## SrPtBi (Pnma)
r²SCAN+rVV10 results
wavelength of the dip in R(λ): 580 nm
R_min at the reflectivity dip: 42 %